First-principles data

RPBE ΔSCF on r²SCAN+rVV10 geometries predicts that a surface Cu atom (bonded to 9 Cu, and to Ge of the adsorbate; level with the adsorbate-free surface's top heavy atom) beside intact adsorbed GeH2 on clean Cu(111) surface (coverage 1.14 per nm²) (remark: its lab check passed, but had no case like this; at best metastable, as a reacted form is lower) has a Cu 2p3/2 binding energy (referenced to the Fermi level, calibrated to one measured line) of 932.88 eV and a ΔEB(Cu 2p3/2) relative to the substrate line of 0.07 eV.